DFT results

According to GGA-PBEsol, AgYTe2 (P-4m2) (under an applied pressure of 1 GPa) has a computed smallest direct gap of 1.800 eV.
According to DFT-LDA, Ag5NiSn2 (Pmm2) (remark: without LO-TO splitting) has a highest zone-center phonon frequency of 187 cm⁻¹.